Computed values

Formula; Space group; System; Method; Remark; Result
InGaZnO4 in a low-density amorphous state at 5.24 g/cm³; -; "In atom (with a share of the trapped electrons; neighbours O at 2.08, 2.12 and 2.15 Å; nearest metal In at 2.96 Å; 5.43 Å from the defect) at interstitial H (charge -1; as a hydroxyl; nearest metals Ga at 2.5 Å, In at 2.6 Å, Zn at 2.8 Å, In at 3.0 Å and In at 3.1 Å)"; r2SCAN ΔSCF; "not checked against measurements; a learned potential made the glass; metals trap two of the electrons, and in HSE06 such forms are almost never as stable as charge +1; without the cell's charged background, about 0.2 eV higher per unit of positive charge"; In 3d XPS binding energy shift vs. the mean over In atoms in the defect-free film -0.50 eV
amorphous In-Ga-Zn oxide (In:Ga:Zn = 5:1:3); -; "In atom (with a share of the trapped electrons; neighbours O at 2.07, 2.17, 2.21 and 2.23 Å; nearest metal Zn at 3.04 Å; 1.83 Å from the defect) at an O vacancy holding one H (charge -1; as H on metal; the missing O was bonded to 1 Ga and 2 Zn; nearest metals In at 1.6 Å, In at 1.8 Å, Zn at 1.9 Å, Zn at 3.5 Å and In at 3.6 Å)"; LAK ΔSCF on r2SCAN geometries; "not checked against measurements; a learned potential made the glass; it may ionize in a larger cell; metals trap two of the electrons, and in HSE06 such forms are almost never as stable as charge +1; without the cell's charged background, about 0.2 eV higher per unit of positive charge"; In 3d XPS binding energy shift vs. the mean over In atoms in the defect-free film -0.61 eV
amorphous In-Zn-O with In:Zn = 1:2; -; "In atom (with a share of the trapped electrons; neighbours O at 2.18, 2.20, 2.28 and 2.43 Å; nearest metal Zn at 2.93 Å; 1.95 Å from the defect) at an O vacancy (charge 0; the missing O was bonded to 1 In and 3 Zn; nearest metals In at 1.9 Å, Zn at 2.0 Å, Zn at 2.5 Å, Zn at 2.6 Å and Zn at 3.3 Å)"; HSE06 ΔSCF on r2SCAN geometries; "not checked against measurements; a learned potential made the glass; the structure isn't a minimum in HSE06; includes a lasting rearrangement of the glass"; In 3d XPS binding energy shift vs. the mean over In atoms in the defect-free film -0.36 eV
bixbyite In2O3; -; Au(In), charge 0, on the In site with 6 O at 2.13 to 2.23 Å, atom: In with 6 O at 2.05 to 2.25 Å, 3.9 Å from the defect; r2SCAN ΔSCF; such values missed their lab check, which had only other elements; "In 3d BE shift referenced to the same crystallographic site in the pristine host -0.21 eV; In 3d binding energy minus its site-averaged value in the defect-free lattice -0.19 eV; initial-state component of the indium 3d XPS chemical shift, referenced to the same crystallographic site in the defect-free host -0.20 eV; final-state relaxation contribution to the In 3d BE shift from the perfect-lattice value at the same site -0.01 eV"
amorphous In3GaZn2O8 with an amorphous HfO2 overlayer; -; "In atom (bonded to 5 O at 2.09 to 2.18 Å; 1.5 Å into the amorphous In3GaZn2O8 from the interface) in a stack"; PBEsol ΔSCF on HSE06 geometries; "atoms' shifts narrowly missed their lab check; one small model of the interface"; "In 3d core-electron binding energy shift (ΔCEBE), with the a-In3GaZn2O8 interior average set to zero 0.02 eV; In 3d XPS shift (initial-state part, referenced to the average peak position inside the amorphous In3GaZn2O8 film) 0.06 eV; core-hole screening contribution to the In 3d shift with respect to the average line in the interior of the amorphous In3GaZn2O8 -0.04 eV"
amorphous In-Zn-O with In:Zn = 2:1; -; metal atom (of those within 4 Å) whose 1s level changes most at interstitial H (charge +1); LAK ΔSCF on r2SCAN geometries; "not checked against measurements; a learned potential made the glass; without the cell's charged background, about 0.2 eV higher per unit of positive charge; some sites include a lasting rearrangement of the glass"; "mean shift in In 3d core-electron binding energy (ΔCEBE) across 4 sites where the atom is indium, measured from that element's average in the defect-free film -0.03 eV; In 3d binding energy minus its mean value in the defect-free film (minimum over 4 In sites) -0.23 eV; In 3d core-level binding energy shift relative to the In average in the defect-free film (maximum over 4 sites where the atom is In) 0.18 eV; mean shift in Zn 2p core-electron binding energy (ΔCEBE) across 4 sites where the atom is zinc, measured from that element's average in the defect-free film 0.27 eV; Zn 2p binding energy minus its mean value in the defect-free film (minimum over 4 Zn sites) -0.04 eV; Zn 2p core-level binding energy shift relative to the Zn average in the defect-free film (maximum over 4 sites where the atom is Zn) 0.47 eV"
amorphous In-Ga-O with In:Ga = 3:1; -; "In atom (with a share of the trapped electrons; neighbours O at 2.10, 2.14, 2.19, 2.21 and 2.32 Å; nearest metal In at 3.00 Å; 2.23 Å from the defect) at an O vacancy (charge 0; the missing O was bonded to 3 In; nearest metals In at 1.8 Å, In at 2.2 Å, In at 2.3 Å, In at 2.8 Å and Ga at 3.8 Å)"; HSE06 ΔSCF on r2SCAN geometries; "not checked against measurements; a learned potential made the glass"; In 3d XPS binding energy shift vs. the mean over In atoms in the defect-free film -0.33 eV
amorphous In-Ga-Zn oxide (In:Ga:Zn = 3:1:2); -; "In atom (neighbours O at 2.05, 2.06, 2.14, 2.14 and 2.20 Å; nearest metal In at 3.23 Å; 2.59 Å from the defect) at an O vacancy (charge +2; the missing O was bonded to 3 In; nearest metals In at 2.1 Å, In at 2.2 Å, In at 2.6 Å, In at 2.7 Å and Zn at 3.6 Å)"; HSE06 ΔSCF on r2SCAN geometries; "not checked against measurements; a learned potential made the glass; without the cell's charged background, about 0.2 eV higher per unit of positive charge"; In 3d XPS binding energy shift vs. the mean over In atoms in the defect-free film 0.51 eV
amorphous In-Ga-Zn oxide (In:Ga:Zn = 3:1:1); -; "In atom (neighbours O at 2.11, 2.13, 2.16, 2.16, 2.17 and 2.33 Å; nearest metal Zn at 3.11 Å; 2.46 Å from the defect) at interstitial H (charge +1; as a hydroxyl; nearest metals In at 2.4 Å, In at 2.5 Å, In at 2.6 Å, Ga at 3.1 Å and In at 3.1 Å)"; HSE06 ΔSCF on r2SCAN geometries; "not checked against measurements; a learned potential made the glass; without the cell's charged background, about 0.2 eV higher per unit of positive charge"; In 3d XPS binding energy shift vs. the mean over In atoms in the defect-free film 0.03 eV
CuAu-I ordered In0.5Ga0.5As; P-4m2; H(i)-V(As), In and Ga in alternate (001) planes (the real alloy is mostly random), charge +2, atom: In with 1 H at 2.02 Å and 3 As at 2.61 to 2.66 Å, 2.0 Å from the defect; PBEsol ΔSCF on r2SCAN geometries; "such values missed their lab check, which had only other elements; one k-point can split like atoms by about 0.3 eV"; In 3d BE shift vs. pristine crystal 0.58 eV
amorphous In-Ga-O with In:Ga = 2:1; -; "In atom (neighbours O at 2.05, 2.09, 2.12, 2.20 and 2.22 Å; nearest metal Ga at 3.10 Å), defect-free, quenched sample 2"; r2SCAN ΔSCF; "not checked against measurements; a learned potential made the glass"; In 3d XPS binding energy shift vs. the mean over In atoms in the defect-free film -0.02 eV
amorphous In-Ga oxide (In:Ga = 1:1); -; "In atom (with a share of the trapped electrons; neighbours O at 2.09, 2.10, 2.19 and 2.21 Å; nearest metal Ga at 2.97 Å; 1.91 Å from the defect) at an O vacancy (charge 0; the missing O was bonded to 2 In and 1 Ga; nearest metals Ga at 1.7 Å, In at 1.9 Å, In at 2.0 Å, Ga at 3.7 Å and In at 3.7 Å)"; r2SCAN ΔSCF; "not checked against measurements; a learned potential made the glass; the structure isn't a minimum in HSE06"; In 3d XPS binding energy shift vs. the mean over In atoms in the defect-free film -0.03 eV
gallium nitride GaN; -; V(N)-In(Ga), charge +1, atom: In with 3 N at 2.15 to 2.16 Å, part of the defect; r2SCAN ΔSCF; such values missed their lab check, which had only other elements; "In 3d core-level shift with respect to In_Ga in the 0 charge state 0.55 eV; initial-state In 3d binding-energy shift with respect to the In_Ga defect with charge 0 0.87 eV; final-state relaxation contribution to the In 3d BE shift (reference: In on the Ga sublattice at charge 0) -0.32 eV"
a-InGaZnO (In:Ga:Zn = 10:1:1); -; "In atom (with a share of the trapped electrons; neighbours O at 2.08, 2.13, 2.20 and 2.24 Å; nearest metal Zn at 2.85 Å; 2.09 Å from the defect) at an O vacancy (charge 0; the missing O was bonded to 3 In; nearest metals In at 2.0 Å, In at 2.1 Å, In at 2.3 Å, In at 2.9 Å and Zn at 3.2 Å)"; LAK ΔSCF on r2SCAN geometries; "not checked against measurements; a learned potential made the glass; it may ionize in a larger cell"; In 3d XPS binding energy shift vs. the mean over In atoms in the defect-free film -0.19 eV
amorphous In-Ga-Zn oxide (In:Ga:Zn = 2:2:1); -; "In atom (with a share of the trapped electrons; neighbours O at 2.14, 2.19, 2.25 and 2.64 Å; nearest metal Zn at 2.62 Å; 3.21 Å from the defect) at interstitial H (charge -1; as a hydroxyl; nearest metals In at 2.6 Å, In at 2.8 Å, In at 2.9 Å, Ga at 3.0 Å and In at 3.1 Å)"; r2SCAN ΔSCF; "not checked against measurements; a learned potential made the glass; the structure isn't a minimum in HSE06; metals trap two of the electrons, and in HSE06 such forms are almost never as stable as charge +1; includes a lasting rearrangement of the glass; without the cell's charged background, about 0.2 eV higher per unit of positive charge"; In 3d XPS binding energy shift vs. the mean over In atoms in the defect-free film -0.26 eV
amorphous In-Ga-Zn oxide (In:Ga:Zn = 5:1:6); -; metal atom (of those within 4 Å) whose 1s level changes most at interstitial H (charge +1); LAK ΔSCF on r2SCAN geometries; "not checked against measurements; a learned potential made the glass; without the cell's charged background, about 0.2 eV higher per unit of positive charge; some sites include a lasting rearrangement of the glass"; "mean shift in In 3d core-electron binding energy (ΔCEBE) across 8 sites where the atom is indium, measured from that element's average in the defect-free film 0.42 eV; In 3d binding energy minus its mean value in the defect-free film (minimum over 8 In sites) 0.08 eV; In 3d core-level binding energy shift relative to the In average in the defect-free film (maximum over 8 sites where the atom is In) 0.97 eV; mean shift in Zn 2p core-electron binding energy (ΔCEBE) across 8 sites where the atom is zinc, measured from that element's average in the defect-free film 0.17 eV; Zn 2p binding energy minus its mean value in the defect-free film (minimum over 8 Zn sites) -0.58 eV; Zn 2p core-level binding energy shift relative to the Zn average in the defect-free film (maximum over 8 sites where the atom is Zn) 0.61 eV"
amorphous In-Ga-Zn oxide (In:Ga:Zn = 1:3:2); -; "In atom (neighbours O at 2.18, 2.24 and 2.29 Å; H at 1.86 Å; nearest metal Zn at 2.68 Å; 1.86 Å from the defect) at an O vacancy holding one H (charge -1; as H on metal; the missing O was bonded to 2 In, 1 Ga and 1 Zn; nearest metals In at 2.0 Å, In at 2.2 Å, Ga at 2.2 Å, Zn at 2.3 Å and Ga at 3.5 Å)"; LAK ΔSCF on r2SCAN geometries; "not checked against measurements; a learned potential made the glass; metals trap two of the electrons, and in HSE06 such forms are almost never as stable as charge +1; without the cell's charged background, about 0.2 eV higher per unit of positive charge"; In 3d XPS binding energy shift vs. the mean over In atoms in the defect-free film 0.19 eV
a-InGaZnO (In:Ga:Zn = 4:2:3); -; "In atom (with a share of the trapped electrons; neighbours O at 2.10, 2.15, 2.17 and 2.29 Å; nearest metal Zn at 3.18 Å; 3.62 Å from the defect) at interstitial H (charge -1; as a hydroxyl; nearest metals Zn at 2.3 Å, Zn at 2.5 Å, Zn at 2.7 Å, In at 2.7 Å and In at 2.8 Å)"; r2SCAN ΔSCF; "not checked against measurements; a learned potential made the glass; it may ionize in a larger cell; metals trap two of the electrons, and in HSE06 such forms are almost never as stable as charge +1; without the cell's charged background, about 0.2 eV higher per unit of positive charge"; In 3d XPS binding energy shift vs. the mean over In atoms in the defect-free film -0.96 eV
a-InGaZnO (In:Ga:Zn = 4:1:1); -; "In atom (with a share of the trapped electrons; neighbours O at 2.13, 2.14, 2.18 and 2.49 Å; nearest metal In at 2.82 Å; 5.17 Å from the defect) at interstitial H (charge -1; as a hydroxyl; nearest metals In at 2.4 Å, Zn at 2.5 Å, In at 2.5 Å, In at 2.8 Å and In at 2.9 Å)"; HSE06 ΔSCF on r2SCAN geometries; "not checked against measurements; a learned potential made the glass; metals trap two of the electrons, and in HSE06 such forms are almost never as stable as charge +1; includes a lasting rearrangement of the glass; without the cell's charged background, about 0.2 eV higher per unit of positive charge"; In 3d XPS binding energy shift vs. the mean over In atoms in the defect-free film -0.37 eV
amorphous In-Zn-O with In:Zn = 1:1; -; "In atom (with a share of the trapped electrons; neighbours O at 2.07, 2.22, 2.23 and 2.27 Å; nearest metal Zn at 2.80 Å; 3.29 Å from the defect) at interstitial H (charge -1; as a hydroxyl; nearest metals In at 2.6 Å, In at 2.7 Å, In at 2.7 Å, Zn at 2.9 Å and Zn at 3.1 Å)"; LAK ΔSCF on r2SCAN geometries; "not checked against measurements; a learned potential made the glass; metals trap two of the electrons, and in HSE06 such forms are almost never as stable as charge +1; includes a lasting rearrangement of the glass; without the cell's charged background, about 0.2 eV higher per unit of positive charge"; In 3d XPS binding energy shift vs. the mean over In atoms in the defect-free film -0.11 eV
rutile SnO2; P42/mnm; F on O's site next to In on Sn's site, charge 0, atom: In with 5 O at 2.09 to 2.14 Å and 1 F at 2.29 Å, part of the defect; r2SCAN ΔSCF; such values missed their lab check, which had only other elements; "In 3d core-level shift with respect to In_Sn in the -1 charge state 0.76 eV; initial-state In 3d binding-energy shift with respect to the In_Sn defect with charge -1 0.74 eV; final-state relaxation contribution to the In 3d BE shift (reference: In on the Sn sublattice at charge -1) 0.02 eV"
a-InGaZnO (In:Ga:Zn = 1:1:4); -; "In atom (with a share of the trapped electrons; neighbours O at 2.10, 2.11, 2.13 and 2.25 Å; nearest metal Zn at 2.63 Å; 2.04 Å from the defect) at an O vacancy holding one H (charge -1; as H on metal; the missing O was bonded to 1 In and 3 Zn; nearest metals Zn at 1.6 Å, Zn at 1.8 Å, In at 2.0 Å, Zn at 2.1 Å and Zn at 3.5 Å)"; r2SCAN ΔSCF; "not checked against measurements; a learned potential made the glass; it may ionize in a larger cell; metals trap two of the electrons, and in HSE06 such forms are almost never as stable as charge +1; without the cell's charged background, about 0.2 eV higher per unit of positive charge"; In 3d XPS binding energy shift vs. the mean over In atoms in the defect-free film -0.62 eV
amorphous In-Ga-Zn oxide (In:Ga:Zn = 2:1:1); -; "In atom (neighbours O at 2.05, 2.15, 2.20 and 2.20 Å; H at 1.80 Å; nearest metal In at 3.28 Å; 1.8 Å from the defect) at interstitial H (charge -1; as H on metal; nearest metals In at 1.8 Å, Ga at 2.4 Å, In at 2.6 Å, In at 3.2 Å and Zn at 3.4 Å)"; LAK ΔSCF on r2SCAN geometries; "not checked against measurements; a learned potential made the glass; usually not the lowest form at this charge; includes a lasting rearrangement of the glass; without the cell's charged background, about 0.2 eV higher per unit of positive charge"; In 3d XPS binding energy shift vs. the mean over In atoms in the defect-free film -0.34 eV
amorphous InGa3Zn2O8 with an amorphous HfO2 overlayer; -; "In atom (bonded to 6 O at 2.03 to 2.48 Å; 3.9 Å from the defect's centre; 3.6 Å into the amorphous InGa3Zn2O8 from the interface) at C on O's site with added H (charge +3; 0.7 Å into the amorphous InGa3Zn2O8 from the interface) in a stack"; HSE06 ΔSCF; "atoms' shifts narrowly missed their lab check; one small model of the interface; includes a wider rearrangement of the stack; atoms move off their sites; a lower structure may be missing"; In 3d CLS vs. mean BE inside defect-free a-InGa3Zn2O8 0.47 eV
amorphous InGa3Zn2O8 with an amorphous Al2O3 overlayer; -; "In atom (bonded to 5 O at 2.03 to 2.31 Å; 3.1 Å from the defect's centre; 2.4 Å into the amorphous InGa3Zn2O8 from the interface) at an O vacancy with added 2 H (charge +4; 0.7 Å into the amorphous InGa3Zn2O8 from the interface) in a stack"; PBEsol ΔSCF on HSE06 geometries; "atoms' shifts narrowly missed their lab check; one small model of the interface; includes a wider rearrangement of the stack; the passivant doesn't stay bonded at the defect"; "In 3d CLS vs. mean BE inside defect-free a-InGa3Zn2O8 0.80 eV; ΔE_init(In 3d) relative to the mean binding energy inside defect-free a-InGa3Zn2O8 0.84 eV; final-state contribution to the In 3d core-level shift relative to the mean line inside defect-free amorphous InGa3Zn2O8 -0.04 eV"